Calculated properties

Task: estimate the OFR2 result for Nb6V (R-3).
Answer: density of states within about 0.2 eV of the Fermi level 1.523 states/eV per atom

Task: estimate the MACE-MPA-0 (machine-learned potential) result for ScCu4Cd (F-43m).
Answer: shear modulus (Hill average) 49.36 GPa, Young's modulus (Hill average) 128.6 GPa, elastic constant C11 161.0 GPa, elastic constant C12 82.53 GPa, elastic constant C44 57.54 GPa and Poisson's ratio (Hill average) 0.303